[HSE06 hybrid DFT] H interstitial near the Si(111) interface with SiO2, z = 0.8 Å into a-SiO2 (z = 0 at interface 2), nearest bonded atoms 1 O at q = +1 and 1 Si at q = -1 (remark: one site in one model; this method missed its lab check; includes rebonding): configuration coordinate displacement ΔQ for the +1/-1 transition = 8.1 amu^½ Å
[r²SCAN+rVV10//rev-vdW-DF2] TaBr5 adsorbed on Si-terminated TaSi2(10-12) precovered with 6.5 Br per nm², 1.53 nm² cell (remark: the same calculation in rev-vdW-DF2 missed its lab check on clean surfaces; an adsorbed state may be short-lived; the clean surface was searched harder than the layer; it binds differently on the clean surface): change in adsorbate binding energy from the clean surface (positive = weakened, negative = strengthened) = 1.67 eV
[r²SCAN-D4/SMD//B3LYP-D4] the aqueous cleavage of the Si-Si bond of SiH2F-SiH3 (a cluster model of silicon) by water (helped by H3PO4), 3 further explicit waters, etchant at 1 mol/L, an alternative to the lowest path found, associative path (remark: this method missed its lab check): ΔG‡(25 °C, largest rise from reactants or any earlier minimum) = 97.4 kJ mol⁻¹
[r²SCAN-D4//ωB97X-D3(BJ)] gas-phase ion-pair formation e⁻ + La(NH2)(OiPr)2 → La(NH2)(OiPr)⁺ + OiPr⁻ + e⁻ (remark: not checked against measurements): thermodynamic energy threshold E_thr at 0 K = 7.56 eV
[HSE06 hybrid DFT] cation–anion codoped Pca2₁ Hf0.5Zr0.5O2 (Sc on 3.12% of cation sites, H on 1.56% of anion sites), stress-free, Zr16Hf15ScO63H SQS supercell, one configuration (remark: not checked against measurements): calculated energy band gap (counting any defect levels) = 5.7 eV
[rev-vdW-DF2] cyclic CH(SiH3)CHCHCHCH adsorbed on the Si-terminated HfSi(210) surface (lattice parameters b < c < a): adsorption-induced change in zero-point energy = -0.01 eV, q_ads (Bader) = -0.70 e, Δφ on adsorption at 1.07 nm² per adsorbate = -0.24 eV, highest harmonic vibrational frequency of the adsorbate = 3135 1/cm
[HSE06 hybrid DFT] wurtzite GaN, complex formed by the N self-interstitial and Mn at the Ga position (N(i)–Mn(Ga)), charge -1, spin 2, about Cs symmetry, nucleus: N with 1 N at 1.41 Å, 2 Ga at 1.85 to 2.02 Å and 1 Mn at 1.92 Å, part of the defect, 1.92 Å from the atom with the most spin, mean of 2 alike: principal component of A(¹⁴N) with the smallest absolute value = 0.95 MHz, principal component of A(¹⁴N) with the second-largest magnitude = 1.05 MHz, ¹⁴N HFC tensor principal value of greatest magnitude = -5.27 MHz, core spin-polarisation contribution to the ¹⁴N Fermi contact term = 2.00 MHz
[r²SCAN+rVV10] H-covered Si(001)-2×1, band of the scissor of GeH2 bonded to two Si (2 modes per cell) at the reacting site before the step H* + H* → H2(g) (with one atom from each of two neighbouring top atoms that aren't dimerised (GeH-H and GeH-H); each site atom also has an outer H), 2.4 nm² cell (remark: not checked against measurements): infrared intensity I_⊥ (per cell, field perpendicular to the surface plane) = 20 km/mol
[r²SCAN+rVV10] CCTBA on a clean Pd(111) surface, associative (non-dissociative) adsorption at 0.61 nm⁻² (remark: partly dissociated, with a bond stretched by over 18%): surface deformation energy = 0.28 eV, adsorbate deformation energy = 6.54 eV, interaction energy of the strained adsorbate and surface in the distortion/interaction analysis = -12.30 eV, non-local van der Waals contribution to the adsorption energy = -1.57 eV
[ωB97M-V/C-PCM//B3LYP-D4 with no outer waters] [Mn(H2O)6]³⁺(aq) + C6H5O7³⁻(aq) ⇌ [Mn(C6H5O7)(H2O)3](aq) + 3 H2O, ligand, in any protonation state: citrate (remark: the same calculation in ωB97M-V/SMD missed its lab check): decadic logarithm of the complexation constant at 25 °C = 64.4
[DD-r²SCAN] zinc blende AlAs (space group F-43m), O at the As position (O(As)), N↑ − N↓ equivalent to 1 μB at q = 0 and 0 μB at q = -1 (remark: such values missed their lab check): vertical excitation energy from the defect level to the CBM, initial charge state -1 = 1.69 eV, vertical emission energy for radiative hole capture at charge state -1 = 0.66 eV, vertical photoionisation energy for hole release from charge state 0 = 2.30 eV
[rev-vdW-DF2] bare Ru(0001), band of the antisymmetric deformation of CH3 bonded to N (the lower in wavenumber of 2 such; 2 modes per cell) at the reacting site before the step SiMe3* → SiMe2* + Me* (earlier: SiMe3(NMe2) dissociates at its bond to NMe2), 1.0 nm² cell (remark: such values missed their lab check in r2SCAN+rVV10): intensity-weighted harmonic frequency ΣI_iω_i/ΣI_i = 1328 1/cm
[optB88-vdW//rev-vdW-DF2] the reaction NbI5* → NbI4* + I* on Si-terminated NbSi2(10-12) precovered with 5.2 I per nm², 1.53 nm² cell (remark: the same calculation in rev-vdW-DF2 missed its lab check on clean surfaces' barriers; any barrier to entering the layer is left out; only an estimate, as no saddle converged): apparent activation energy relative to the gas-phase reactant = -1.21 eV
[r2SCAN meta-GGA] rutile GeO2, complex formed by Sb at the Ge position and As at the Ge position (Sb(Ge)–As(Ge)), charge 0, atom: Sb with 6 O at 1.91 to 1.97 Å, part of the defect: net Bader charge on Sb in the ground state = 3.14 e
[a collision-limit estimate on PBE0-D3(BJ)] gas-phase reaction MoCl4(NCMe)2 → MoCl3(NCMe)2 + Cl, NCMe: acetonitrile (remark: not checked against measurements; a ground state's spin is unsure): log10 of the upper limit to the high-pressure-limit rate constant (s⁻¹) at 200 °C = -13.4, log10 of the upper limit to the high-pressure-limit rate constant (s⁻¹) at 300 °C = -8.0, log10 of the upper limit to the high-pressure-limit rate constant (s⁻¹) at 400 °C = -4.3
[r2SCAN meta-GGA] wurtzite AlN (space group P63mc), complex formed by Zr at the Al position and B at the Al position (Zr(Al)–B(Al)), lowest-energy configuration for each charge state (remark: not checked against measurements): algebraically smallest eigenvalue of P_ij, the elastic dipole tensor, in the +1 charge state with E_F at the valence-band edge (positive if the crystal expands) = -4.7 eV, P_2 (principal elastic dipole components ordered P_1 ≤ P_2 ≤ P_3, positive = expansive), q = +1, E_F = E_VBM = -2.6 eV, largest principal value of the elastic dipole tensor in charge state +1 with the Fermi level at the VBM (positive for lattice expansion) = 0.5 eV
[HSE06 on r²SCAN geometries] In-Ga-Zn oxide (amorphous, 1:3:6 metal atomic ratio), Zn atom (bonded to 4 O; 2.67 Å from the defect) at an O vacancy (charge +2; the missing O was bonded to 1 Ga and 3 Zn; nearest metals Ga at 2.0 Å, Zn at 2.1 Å, Zn at 2.7 Å, Zn at 2.8 Å and Ga at 3.4 Å) (remark: such values missed their lab check; a learned potential made the glass): ⁶⁷Zn quadrupolar coupling constant C_Q = 32.6 MHz
[harmonic transition-state theory on RPBE//rev-vdW-DF2] reaction Cu(Me-amd)* → Cu* + Me-amd* on Al-terminated θ-CuAl2(001) precovered with 6.8 CH3 per nm², 1.46 nm² cell, Me-amd: N,N'-dimethylacetamidinate (remark: the saddle has no imaginary mode on a rigid slab; the surface itself rearranges; the layer rearranges into a higher form than its reference, and a lower one may exist; may be too fast, as any rise to the separated fragments isn't counted): log10 of the reactive sticking probability at 300 °C, assuming no blocking by the layer = -1.5
[rev-vdW-DF2] solid Tm(C2H12B2N)3(thf) (C2H12B2N has SMILES [BH3-][N+]([BH3-])(C)C), molecular crystal, space group P21/c, 4 formula units per primitive cell (remark: this method missed its lab check on differences between like compounds; probably too high, as the crystal has no thermal expansion or disorder): S_gas − S_solid at 298 K and 1 bar = 247 J/(mol K)
[HSE06 on r²SCAN geometries] In-Ga-Zn oxide (amorphous, 3:1:1 metal atomic ratio), O atom (of those within 4 Å) whose 1s level changes most at an O vacancy holding one H (charge +1) (remark: such values missed their lab check; a learned potential made the glass; some sites include a lasting rearrangement of the glass): ¹⁷O C_Q magnitude (mean of the 4 sites with 3 In and 1 Ga neighbors) = 2.23 MHz
[RPBE on rescaled r²SCAN geometries] Mo (space group Im-3m), free-standing (111) slab, 1.18 nm thick,, 13 atomic layers thick, top surface covered by an ordered chlorine overlayer at 5.8 atoms nm⁻², T = 300 K, current ∥ [1-21] (remark: not checked against measurements): G_ball/W = 6.62 G₀/nm, ballistic electrical conductance divided by cross-section area = 0.431 ×10¹⁵ S/m², ballistic conductance per area normalized to the bulk value = 0.356, CRTA conductivity divided by the bulk value at identical τ = 0.118, fraction of the adsorbate-free film's ballistic conductance along the same lattice direction = 0.862
[r2SCAN meta-GGA] HfO2 (space group Pca21), C on O's site next to C on O's site, charge -1, at a 4-fold site of O, C1 symmetry, local vibrational mode: the highest of 2, mainly a stretch of C-C (remark: its lab check passed, but had no case like this): mode frequency (harmonic) = 1056 1/cm, harmonic vibrational frequency with carbon-13 substituted for both of the defect's carbon-12 atoms = 1015 1/cm
[r²SCAN+rVV10] freestanding (010)-oriented ZrO2 thin film 6 cation layers thick, cut from the ferroelectric orthorhombic Pca2_1 phase, polar axis [001], H2O-covered surfaces (2 H2O/27 Å² each) (remark: not checked against measurements; the bare film is only metastable; sensitive to the arrangement of H): ionization potential change ΔI compared with the bare slab (bulk valence band top to vacuum level, both faces averaged) = -0.45 eV
[PBEsol on HSE06 geometries] sinoite (Si2N2O), complex formed by F at the O position and F at the O position (F(O)–F(O)), charge -1, spin 1/2, about Cs symmetry, nucleus: N with 3 Si at 1.71 to 1.80 Å, 1.8 Å from the atom with the most spin, mean of 2 alike (remark: this charge is never the stable one): isotropic part of the nitrogen-14 hyperfine tensor = 19.2 MHz, dipolar hyperfine coupling T of ¹⁴N (A∥ = A_iso + 2T) = 2.13 MHz, quadrupolar coupling constant C_Q for nitrogen-14 = -2.09 MHz, Voronoi spin population of the atom = 0.054 electrons
[ωB97M-V/SMD//B3LYP-D4] the aqueous cleavage of the Si-N bond of Si(OH)3-NHSiH3 (a cluster model of silicon nitride) by HF2⁻, 2 further explicit waters, etchant at 1 mol/L, associative path (remark: this method missed its lab check; ωB97M-V's Si-N barriers are far below those from measured etch rates): ΔG‡ component at 25 °C from the electronic energy in vacuum = -21.7 kJ mol⁻¹, implicit solvation contribution to the free energy barrier at 25 °C = 16.7 kJ mol⁻¹, ZPE part of the Gibbs barrier (25 °C) = 6.7 kJ mol⁻¹, thermal enthalpy contribution to the Gibbs free energy of activation at 25 °C = -3.9 kJ mol⁻¹, activation entropy term −TΔS‡ at 25 °C = 56.8 kJ mol⁻¹
[r2SCAN meta-GGA] AlAs (F-43m) at a substitutional Cd doping level of 6.8×10²⁰ cm⁻³ (Al-site dopant fraction x = 3.12%), neutral dopants in a periodic supercell, undoped r2SCAN lattice parameters, without SOC (remark: not checked against measurements; the mass is rough, as the band is strongly mixed): band velocity at the Fermi surface normalized to the undoped band's (corrected for the dopant array's band folding) = 0.96
[binary-encounter-Bethe (BEB) theory on G0W0 levels//ωB97X-D3(BJ)] gaseous Zn(OH)2, name: dihydroxozinc (remark: this method missed its lab check): total electron-impact ionization cross section at the peak = 7.04 Å²
[PBE0-D3(BJ)//ωB97X-D3(BJ)] gaseous Cr(CO)4(PF3), name: tetracarbonyl(trifluorophosphine)chromium (remark: not checked against measurements; a ground state's spin is unsure): first adiabatic ionization energy = 7.98 eV
[ωB97M-V/SMD//B3LYP-D4] NH4⁺-assisted cleavage by F⁻ of the Ge–Si bond in a GeH3-SiH3 cluster representing SiGe in water, with 3 extra waters treated explicitly, 1 mol L⁻¹ preassembled etchant, direct pathway involving no adduct (remark: this method missed its lab check): G(reactant complex) − G(separated reactants) at 25 °C = 30.1 kJ mol⁻¹, ΔG_rel of the first intermediate vs. separated reactants, bond broken and new group bonded to the center, 25 °C = 157.8 kJ mol⁻¹, G(INT2) − G(separated reactants) at 25 °C (bond broken, new group on the center) = 159.1 kJ mol⁻¹, ΔG_PC relative to isolated reactants (T = 25 °C) = 44.5 kJ mol⁻¹
[PBE0-D3(BJ)/SMD//B3LYP-D4] splitting of Ge(OH)3-OSiH3 (model cluster for the oxide of SiGe) at its Ge–O bond with HF2⁻ as the etchant in aqueous medium, 6 extra explicit H2O, [etchant] = 1 M, associative pathway (remark: this method missed its lab check; the change with temperature is unreliable): log10(k_Eyring/s⁻¹) per bond at 80 °C with 1 mol/L etchant = 5.2
[harmonic transition-state theory on rev-vdW-DF2] loss of one H atom from adsorbed CH3C(CH)OH to the surface, forming CH3C(CH)O* and H*, on Al-terminated NiAl(100) (remark: this method missed its lab check on barriers): log10 k_fwd (s⁻¹) at 200 °C = 11.7, log10 k_fwd (s⁻¹) at 300 °C = 11.9, log10 k_fwd (s⁻¹) at 400 °C = 12.0, log10 of the reverse rate coefficient in s⁻¹ per surface site at 300 °C, for unit coverages of the reacting species = -3.2
[r²SCAN+rVV10//rev-vdW-DF2] the reaction SiCl2I* → SiClI* + Cl* on Sc/Si-terminated ScSi(010) (axes c < a < b) (remark: the same calculation in rev-vdW-DF2 missed its lab check): activation energy (E_a) relative to the adsorbed reactant state = 0.15 eV